Simulation summary

* TaMo<sub>10</sub> in C2/m, No. 12, (110) surface plane, 4.1 Å film: DFT-PBEsol density of states within about 0.2 eV of the Fermi level 1.028 states/eV per atom
* YZnSn<sub>2</sub> in P4/nmm, No. 129, (100) surface plane, 4.3 Å film: optB88-vdW density of states within about 0.2 eV of the Fermi level 0.787 states/eV per atom
* Ir2In5 in C2/c, (001) surface, 7.6 Å film: r2SCAN+SOC density of states within about 0.2 eV of the Fermi level 0.427 states/eV per atom
* Ag<sub>3</sub>Sn, thin film exposing the (100) face, about 9 Å thick ({11-20} on the underlying hexagonal axes), with Cu for the outermost Ag: DFT-HSE06 (remark: doubtful) density of states within about 0.2 eV of the Fermi level 0.370 states/eV per atom
* Ta<sub>2</sub>Mo<sub>5</sub> in R-3m, No. 166: optB86b-vdW density of states within about 0.2 eV of the Fermi level 0.470 states/eV per atom
* MnPd<sub>3</sub>Ga<sub>2</sub> in P4/mmm, No. 123, (110) surface plane, 6.6 Å film: DFT-PBEsol (remark: doubtful) density of states within about 0.2 eV of the Fermi level 0.488 states/eV per atom
* AuTe4Y5, (001)-oriented film, approximately 9 Å thick, indexed in the unit cell of the ordered structure: DFT-PBEsol density of states within about 0.2 eV of the Fermi level 0.699 states/eV per atom
* Mn<sub>3</sub>Ga<sub>2</sub>Al<sub>2</sub> in C2/m, No. 12, (100) surface plane, 12.1 Å film: HISS density of states within about 0.2 eV of the Fermi level 0.344 states/eV per atom, spin polarisation near the Fermi level -35.46 %, largest spin moment on one atom 4.209 μB
* Ta<sub>5</sub>Fe in P4/mmm, No. 123, (101) surface plane, 9.1 Å film: r2SCAN+rVV10 density of states within about 0.2 eV of the Fermi level 0.800 states/eV per atom, spin polarisation near the Fermi level -7.80 %, largest spin moment on one atom 1.878 μB
* Zr2RuZn in P4/mmm, (110) surface, 9.2 Å film: DFT-HSE06 density of states within about 0.2 eV of the Fermi level 0.452 states/eV per atom
* YScPd4Sn2 in R-3m, (11-20) surface, 9.3 Å film: DFT-PBEsol density of states within about 0.2 eV of the Fermi level 0.588 states/eV per atom
* FePd<sub>3</sub>Cu in Cmcm, No. 63, (010) surface plane, 8.9 Å film: r2SCAN+rVV10 density of states within about 0.2 eV of the Fermi level 0.393 states/eV per atom, spin polarisation near the Fermi level -33.73 %, largest spin moment on one atom 3.562 μB
* SrAuIn in Pnma, No. 62, (100) surface plane, 11.5 Å film: r2SCAN+SOC density of states within about 0.2 eV of the Fermi level 0.622 states/eV per atom
* MnRh<sub>2</sub>Ga in Fm-3m, No. 225: DFT-PBEsol density of states within about 0.2 eV of the Fermi level 0.631 states/eV per atom, mean Fermi velocity 2.189 10⁵ m/s, spin polarisation near the Fermi level 86.78 %, largest spin moment on one atom 3.405 μB
* NbSn<sub>3</sub>S<sub>8</sub> in C2/m, No. 12, ultrathin sheet, 2 layers: rVV10 (remark: doubtful: the cells may differ in a second way, such as a distortion that only some of them made, so their differences needn't come from the stated change) density of states within about 0.2 eV of the Fermi level 0.191 states/eV per atom
* RuGeSi in P4/nmm, No. 129, (001) surface plane, 16.1 Å film: r2SCAN+SOC density of states within about 0.2 eV of the Fermi level 0.377 states/eV per atom
* BaSrPdAl in R3m: r2SCAN+D3(BJ) density of states within about 0.2 eV of the Fermi level 0.961 states/eV per atom, mean Fermi velocity 3.098 10⁵ m/s
* LaY<sub>4</sub>Se<sub>5</sub> in R-3m, No. 166, (11-20) surface plane, 4.0 Å film: DFT-HSE06 density of states within about 0.2 eV of the Fermi level 0.592 states/eV per atom
* Ag<sub>2</sub>Cu<sub>3</sub>Al, thin film exposing the (001) face, about 13 Å thick (on the ordered crystal's own axes): DFT-HSE06 density of states within about 0.2 eV of the Fermi level 0.233 states/eV per atom
* ZrTi2In5 in I4/mmm, (100) surface, 10.6 Å film: HSEsol density of states within about 0.2 eV of the Fermi level 0.569 states/eV per atom
* TaWMo<sub>2</sub> in P4/mmm, No. 123: r2SCAN+SOC density of states within about 0.2 eV of the Fermi level 0.444 states/eV per atom, mean Fermi velocity 6.860 10⁵ m/s
* fluorite-type AuGa<sub>2</sub>, (111) surface plane, 7.0 Å film: DFT-PBEsol density of states within about 0.2 eV of the Fermi level 0.423 states/eV per atom
* In2Se in Cmcm, (001) surface, 6.0 Å film: SOGGA density of states within about 0.2 eV of the Fermi level 0.348 states/eV per atom
* Fe<sub>2</sub>Co<sub>4</sub>CGe<sub>2</sub>, thin film exposing the (101) face, about 12 Å thick ({111} on the underlying cubic axes): DFT-HSE06 density of states within about 0.2 eV of the Fermi level 0.220 states/eV per atom, spin polarisation near the Fermi level 17.86 %, largest spin moment on one atom 2.874 μB
* RhNi<sub>4</sub> in I4/mmm, No. 139: r2SCAN+rVV10 density of states within about 0.2 eV of the Fermi level 1.139 states/eV per atom, spin polarisation near the Fermi level -69.81 %, largest spin moment on one atom 0.881 μB
* TiNb3C3 in R3m, (11-20) surface, 7.7 Å film: rev-vdW-DF2 density of states within about 0.2 eV of the Fermi level 0.685 states/eV per atom
* FeAl in Imma, No. 74, (001) surface plane, 12.2 Å film: DFT-HSE06 density of states within about 0.2 eV of the Fermi level 0.218 states/eV per atom, spin polarisation near the Fermi level -1.76 %, largest spin moment on one atom 2.996 μB
* Rh<sub>2</sub>AgSn<sub>2</sub> in P4/mbm, No. 127, (101) surface plane, 11.4 Å film: AM05 density of states within about 0.2 eV of the Fermi level 0.475 states/eV per atom
* Mg<sub>2</sub>Ir<sub>3</sub>Sb in P-3m1, No. 164: r2SCAN+SOC (remark: doubtful: the average over energy may be far from the value at the Fermi level itself, and can even change the other way) density of states within about 0.2 eV of the Fermi level 0.428 states/eV per atom
* CaIr<sub>2</sub>RhAl<sub>4</sub> in R-3m, No. 166: DFT-PBEsol density of states within about 0.2 eV of the Fermi level 0.234 states/eV per atom, shear modulus (Hill average) 66.51 GPa, Young's modulus (Hill average) 163.3 GPa, elastic constant C11 281.4 GPa, elastic constant C12 100.4 GPa, elastic constant C13 48.77 GPa
* Sc<sub>4</sub>IrCoNi<sub>2</sub> in R-3m, No. 166: BLYP density of states within about 0.2 eV of the Fermi level 0.619 states/eV per atom
* NiSn<sub>3</sub> in P6<sub>3</sub>/m, No. 176, (0001) surface plane, 5.9 Å film: DFT-HSE06 (remark: doubtful) density of states within about 0.2 eV of the Fermi level 0.430 states/eV per atom